With PBEsol, we obtain for monolayer PbGeSe2 in the SnS structure, Ge and Se on top, Pb and Se at the bottom (nonpolar reference, at the polar phase's lattice) (remark: not checked against measurements) an energy relative to the polar phase of 94.60 meV per 4-atom cell.
Calculations on an SnS-type monolayer of Sn2STe (Sn and S above, Sn and Te below) (in a form with no polar shift, on the polar form's lattice) with HSE06 on r²SCAN+rVV10 geometries (remark: not checked against measurements) yield an energy relative to the polar phase of 261.30 meV per 4-atom cell.
With r2SCAN, we obtain for an SnS-type monolayer of GeS (at +1% biaxial strain, in a form that is relaxed from a start with the two planes slid opposite ways, and the metals close together between the chalcogens, on the polar form's lattice) (remark: not checked against measurements) an energy relative to the polar phase of 64.49 meV per 4-atom cell.
With r²SCAN+rVV10, we obtain for ML SiSe (structure type: SnS) (zigzag-direction polar variant, lattice of the polar phase) (remark: not checked against measurements; the gap closes away from the polar form, so it's sensitive to the k-mesh; the gap closes, so it's sensitive to the k-mesh) an energy relative to the polar phase of 1098.78 meV per 4-atom cell.